DFT results

Ti<sub>2</sub>WRu<sub>3</sub>Si<sub>3</sub> in Amm2 was studied in PET-OMat-S (machine-learned potential), where its lowest zone-centre optic mode frequency (negative when imaginary) equals 67.90 cm^-1.

Ti7FeN2 in Fm-3m was studied in HSE06 (remark: not the ground state; doubtful), where its lowest zone-centre optic mode frequency (negative when imaginary) equals 63.56 cm^-1.